Computed values

## SiNb2N3 [P-3m1], -3.6% biaxial strain in the (0001) plane
PBEsol results
density of states within about 0.4 eV of the Fermi energy: 0.289 states/eV per atom

## Bi₃SbSe₃Te₃ [Cm, #8]
PBE results
remark: doubtful: it includes the strain energy of another functional's geometry
formation enthalpy: -0.3 eV/atom

## 4H-GeC [P63mc], +2% biaxial strain in the (0001) plane
r2SCAN results
remark: without LO-TO splitting
ω_max(Γ): 769 cm-1

## SiO₂ [P6₃22, #182], ε_biax = +0.75% in the (112̄0) plane
r2SCAN results
E(ε) − E(0): 1.122 meV per atom
avg. in-plane stress (+ = tension): 1.482 GPa